Computed values

Ti6FeGa2 [P-62m] / DFT-r2SCAN / volume: 15.8 Å³/atom
HgZrTeO6 [P-31c] / DFT-r2SCAN / mean Bader basin volume (Hg): 18.7 Å³ / mean Bader basin volume (Zr): 10.4 Å³ / mean Bader basin volume (Te): 8.5 Å³ / mean Bader basin volume (O): 14.1 Å³
Sr2Cu4AuGe3 [No. 115] / DFT-r2SCAN / nearest neighbours (Cu–Ge): 2.44 Å / nearest neighbours (Cu–Au): 2.55 Å / nearest neighbours (Sr–Cu): 3.28 Å
In2O3 [No. 12] / DFT-r2SCAN / hole mass (at 4° from [10−1]): 3.2 m_e / hole mass (at 28° from [101]): 6.0 m_e / hole mass (along b): 7.3 m_e